Computed values

optPBE-vdW predicts that zinc incorporated on the tantalum sublattice in Ta2SrBa3O9 in P-3m1 (1 of 4 replaced) has a net spin moment of the cell of 3 μB and a largest spin moment on one atom of 0.520 μB.
r2SCAN gives neutral antisite manganese on the tin sublattice in Sn2MnBa3O9 in P-3m1 (supercell size: 30 atoms) a net spin moment of the cell of 9 μB and a largest spin moment on one atom of 2.701 μB.
GAM predicts that aluminum incorporated on the zinc sublattice in TiZnSiO5 in Cc (1 of 4 replaced) has a net spin moment of the cell of 1 μB and a largest spin moment on one atom of 0.722 μB.
r²SCAN+D3(BJ)-ATM gives a neutral native arsenic interstitial in Zn2Mg2CsAs3 in Pmmm (supercell size: 32 atoms) (remark: doubtful) a net spin moment of the cell of 0.333 μB and a largest spin moment on one atom of 0.066 μB.